crystal & symmetry & case & functional & work function [eV] \\
\hline
SrLa₄Se₅(110) slab & I4/mmm & film 9.1 angstroms in thickness & r²SCAN & 2.16 \\
LaAg4Al2 & - & (100) film, about 10 Å thick (on the ordered crystal's own axes) & HSEsol & 3.79 \\
ScZr₄N₅(110) slab & I4/m & film 20.3 angstroms in thickness & TASK & 1.19 \\
MoRh2Zn & P4/mmm & (110) surface, 7.9 Å film & r²SCAN & 4.70 \\